First-principles data

PET-MAD-S 1.6 (machine-learned potential) run on Zr2Sn [I4/mmm] finished: softest optical mode frequency at q = 0 (negative if unstable) = 149.5 1/cm
PET-OMat-S (machine-learned potential) run on ScZrRh2 [Fm-3m] finished: softest optical mode frequency at q = 0 (negative if unstable) = 111.0 1/cm
DFT (PBEsol) run on Ni3Bi2Te2 [C2/m] finished: softest optical mode frequency at q = 0 (negative if unstable) = 54.20 1/cm
PET-OMat-S (machine-learned potential) run on CuGeAsSe [R3m] finished: softest optical mode frequency at q = 0 (negative if unstable) = 53.06 1/cm
PET-MAD-S 1.6 (machine-learned potential) run on Au2Ag3 [R-3m] finished: softest optical mode frequency at q = 0 (negative if unstable) = 32.21 1/cm
PET-MAD-S 1.6+D3(BJ) (machine-learned potential) run on CsAlSe2 [Ama2] finished: softest optical mode frequency at q = 0 (negative if unstable) = 28.77 1/cm
DFT (r2SCAN) run on Ti3Co2Cu [P-3m1] finished: softest optical mode frequency at q = 0 (negative if unstable) = 95.72 1/cm
SevenNet-l3i5 (machine-learned potential) run on VNi5 [C2/m] finished: softest optical mode frequency at q = 0 (negative if unstable) = 156.3 1/cm
rVV10 run on ScClI2 [C2/m] finished: softest optical mode frequency at q = 0 (negative if unstable) = 43.05 1/cm
DFT (PBEsol) run on V4GaGeC2 [P-6m2] finished: softest optical mode frequency at q = 0 (negative if unstable) = 105.0 1/cm
MACE-MPA-0 (machine-learned potential) run on MgTaPt2 [P4/mmm] finished: softest optical mode frequency at q = 0 (negative if unstable) = 77.01 1/cm
DFT (PBEsol) run on Co3Zn [R-3m] finished: softest optical mode frequency at q = 0 (negative if unstable) = 100.3 1/cm